First-principles data

Calculations on a Mg-on-Hf substitution in monoclinic HfO2 (M_tot = 1 μ_B at q = +1, M_tot = 0 μ_B at q = 0) with HSE06 hybrid DFT (remark: the same atoms are lower as another defect) yield a (0/+) level relative to the valence band maximum of 0.64 eV and a (0/+) level's depth below the conduction band minimum of 5.08 eV.